The complex formed by F at the N position and F at the N position in wurtzite gallium nitride (charge +1, spin 1/2, about C1 symmetry, nucleus: N with 4 Ga at 1.94 to 1.95 Å, 1.95 Å from the atom with the most spin) was studied in HSE06 hybrid DFT (remark: this charge is never the stable one; the sign means little, as η is near 1), where its quadrupole coupling eQVzz/h of ¹⁴N equals 0.23 MHz and its field-gradient asymmetry η equals 0.90. Within r2SCAN on HSE06 geometries, the complex formed by C at the N position and C at the N position in 2H-aluminum nitride (charge +1, spin 1/2, about Cs symmetry, nucleus: N with 4 Al at 1.88 to 1.90 Å, 3.23 Å from the atom with the most spin, mean of 2 alike) (remark: this charge is never the stable one) is found to have a quadrupole coupling eQVzz/h of ¹⁴N of -0.34 MHz and a net spin on the atom (in its Voronoi cell) of 0.022 electrons.